Simulation summary

At the r2SCAN+rVV10 level, a surface Mo atom (bonded to H and 10 Mo, and to S of the adsorbate; 0.1 Å above the adsorbate-free surface's top heavy atom) beside reacted HexSH (split into C6H13S (on Mo) and H (on Mo)) on uncovered (110) face of molybdenum (adsorption density 0.89 nm⁻²) (remark: other products may be lower) shows an interatomic distance between bonded Mo and H atoms of 1.91 Å, a Mo-Mo bond length (min) of 2.72 Å, a Mo-Mo bond length (max) of 3.17 Å and a r(Mo_surf–S_ads) of 2.58 Å.